DFT results

Compound  System  Functional  Remark  Molecular adsorption energy (negative if bound) [eV]
a-HfO2 with a surface OH coverage of 6.7 per nm²  tetrakis(dimethylamido)hafnium adsorbed on a full inhibitor layer of butanoic acid (bound by nPrCOOH + OH* → C4H7O2* + H2O; 5.0 per nm²), less one molecule per cell,, 1.19 nm² of surface per supercell  ωB97M-V//r2SCAN+rVV10  not checked against measurements; one patch of a glass that a learned potential made  -1.00
a-Al2O3 with a surface OH coverage of 7.2 per nm²  MoO2Cl2 adsorbed on a full inhibitor layer of acetic acid (bound by AcOH + OH* → C2H3O2* + H2O; 5.4 per nm²), 1.11 nm² of surface per supercell  rev-vdW-DF2//r2SCAN+rVV10  not checked against measurements; one patch of a glass that a learned potential made; the reference layer relaxed to a lower form; the slab has a lower form  -0.73
bare TiN(100) surface  dicarbonyl(cyclopentadienyl)(ethyl)ruthenium adsorbed on a full inhibitor layer of aniline (bound by aniline → C6H6N* + ½ H2; 4.5 per nm²), 1.78 nm² of surface per supercell  rev-vdW-DF2//r2SCAN+rVV10  not checked against measurements  -0.41
bare Ru(0001)  HfCl4 adsorbed on a full inhibitor layer of butyl(dimethylamino)dimethylsilane (bound by SiMe2(nBu)(NMe2) → SiC8H20N* + ½ H2; 1.9 per nm²), less one molecule per cell,, 1.57 nm² cell  optB88-vdW//r2SCAN+rVV10  not checked against measurements  -2.92